Q: What does r²SCAN+D3(BJ) give for CuC<sub>4</sub>N<sub>2</sub>H<sub>4</sub>Cl<sub>2</sub> in C2/m?
A: The highest spin moment of any atom is 0.608 μB.